Formula, Case, Method, Remark, Result
atomic O adsorbed on H-covered Ru(0001) (1 ML H in fcc sites), θ = 0.99 nm⁻², rev-vdW-DF2, "at best metastable, as a reacted form is lower in r2SCAN+rVV10; a bond of the surface opens", shortest bond from adsorbate O to surface Ru 1.99 Å
"Cl/Si(100)-(2×1) (1 ML, one Cl per dimer atom)", "N atom (bonded to 2 Si of the surface) of reacted NF3 (split into N (on Si) and 3 × F (on Si)), θ = 0.85 nm⁻²", PBEsol ΔSCF on r2SCAN+rVV10 geometries, other products may be lower, "core-level N 1s binding energy (from the vacuum level of the adsorbate-free surface, calibrated to one measured line) 401.43 eV"
H⁺ release by C₂H₉N₂⁺ in water to form its conjugate base C₂H₈N₂, "ligand, in any protonation state: ethylenediamine", PBE0-D3(BJ)/SMD//B3LYP-D4 with no outer waters and a literature proton hydration energy, the same calculation in ωB97M-V/SMD missed its lab check; the method's mean absolute error on like measurements is 3.8 log units, pKa at 25 °C 11.1
free pair of neutral chromium and cobalt atoms, "state: lowest found, energy reference: free atoms", scalar-relativistic CCSD(T), not checked against measurements, interaction energy (0.25 Å apart) 7144.2 eV; interaction energy (0.3 Å apart) 4581.6 eV; interaction energy (0.35 Å apart) 3103.7 eV; interaction energy (0.4 Å apart) 2199.9 eV; interaction energy (0.45 Å apart) 1571.4 eV; interaction energy (0.5 Å apart) 1092.7 eV